Calculations on Ge-site Si in Ga3 Ge2 Ni1 Sc3 [P31m] (1 out of 6) with r2SCAN meta-GGA yield a density of states N(E) averaged over approximately EF ± 0.4 eV of 0.454 states/eV per atom. Calculations on a (101)-oriented Br4 Cl2 Pd1 Rb2 surface [I4/mmm] (11.8 Å thick film) with HSE06 hybrid DFT yield an ionisation energy of 6.9 eV. Calculations on Ba-site Cs in Ba1 Cu1 Si1 [P213] (1 out of 8) with HSE12s yield a density of states N(E) averaged over approximately EF ± 0.4 eV of 0.483 states/eV per atom. Calculations on a (110)-oriented Sn1 Ta8 surface [I4/mmm] (13.9 Å thick film) with HSE12s yield a work function of 5.0 eV. With MACE-MPA-0 (machine-learned potential), we obtain for Co1 Cr9 Ir2 [Immm] a mean atomic volume of 12 A^3/atom. Calculations on Ta-site Re in C15 TaCr2 (1 out of 8) with r2SCAN meta-GGA yield a length of lattice vector a of 6.867 angstrom, an average bond length at the dopant site (16 nearest neighbors) of 2.867 angstrom and a volumetric strain based on volume per atom of -1.159 %. Calculations on a (110)-oriented Au4 Ta1 surface [I4/mmm] (8.2 Å thick film) with HSE06 hybrid DFT yield a work function of 4.6 eV. Calculations on a slab cut parallel to the (100) plane of Ga2 V3 (~10 Å thick, outermost Ga replaced by Al) with DFT (PBEsol) yield a mean nearest-neighbour distance of 2.482 angstrom, a thickness between the outermost atoms of 9.064 angstrom and a nearest-neighbor distance between a substituted site and the rest of the film of 2.510 angstrom. Calculations on N1 O1 Zr6 [R-3] with r²SCAN+SOC yield a density of states N(E) averaged over approximately EF ± 0.4 eV of 0.636 states/eV per atom. Calculations on Br substituting for S in Sc4NS [C2/m] (1 in 6) with r2SCAN meta-GGA yield a density of states N(E) averaged over approximately EF ± 0.4 eV of 0.646 states/eV per atom. Calculations on a (010)-oriented ordered Ge0.75Si0.25 surface [Pmc21] (d_slab = 6.9 Å, hydrogen termination) with HSE06 hybrid DFT yield an ionisation energy of 4.8 eV. Calculations on the (001) surface of Ca2WO5 [C2] (16.1 Å film) with HSEsol yield a calculated direct gap Eg,dir of 5.191 eV. Calculations on ordered AgSe0.5S1.5 [Cc] with r2SCAN meta-GGA (remark: doubtful) yield an effective mass of electrons of 0.50 m0. Calculations on the (100) surface of YScIn2N4 [I-4m2] (9.4 Å film) with HSE06 hybrid DFT yield an electron affinity χ of 2.5 eV. Calculations on NiHfAs2 [P4/nmm] with r²SCAN-L yield a density of states N(E) averaged over approximately EF ± 0.2 eV of 0.518 states/eV per atom. With r2SCAN meta-GGA, we obtain for Bi-site Zn in tetragonal scheelite bismuth vanadate (x_Zn = 25%) (remark: doubtful: the cells may differ in a second way, such as a distortion that only some of them made, so their differences needn't come from the stated change) an average bond length at the dopant site (8 nearest neighbors) of 2.385 angstrom. With DFT (PBEsol), we obtain for a (0001)-oriented Co2 Nb1 Ni1 surface [R-3m] (18.5 Å thick film) a density of states N(E) averaged over approximately EF ± 0.2 eV of 0.872 states/eV per atom, a spin polarisation of the electronic states near the Fermi level of -39.32 % and a highest spin moment of any atom of 0.860 Bohr magnetons. With r²SCAN+D4, we obtain for the (010) surface of MgHgZnTe3 [Cm] (4.5 Å film) an ionisation energy of 5.6 eV. With HSE06 hybrid DFT, we obtain for In1 Sn3 Ti12 [Pmmm] a density of states N(E) averaged over approximately EF ± 0.4 eV of 1.149 states/eV per atom. Calculations on Cl-site F in potassium hexachloromanganate(IV) (K2MnCl6) [Fm-3m] (1 out of 24) with r2SCAN meta-GGA (remark: doubtful: two programs disagree under PBEsol) yield a highest spin moment of any atom of 3.061 Bohr magnetons. With r²SCAN+SOC, we obtain for Zr-site Ti in Pt1 Si2 Zr2 [C2/m] (1 out of 14) a density of states N(E) averaged over approximately EF ± 0.4 eV of 0.518 states/eV per atom. With DFT (PBEsol), we obtain for a (010)-oriented In2 La1 Pd8 surface [P-1] (18.5 Å thick film) a surface energy σ of 1.4 J m⁻². Calculations on a (100)-oriented Nb1 Sc1 Si1 surface [P4/nmm] (3.8 Å thick film) with PET-OMAD-S (machine-learned potential) yield a surface energy σ of 1.9 J m⁻². With DFT (PBEsol), we obtain for a (100) film of Ta4Mo (about 11 Å thick ({210} on the underlying cubic axes), with Ni for the outermost Ta) a mean nearest-neighbour distance of 2.659 angstrom, a thickness between the outermost atoms of 9.251 angstrom and a nearest-neighbor distance between a substituted site and the rest of the film of 2.527 angstrom.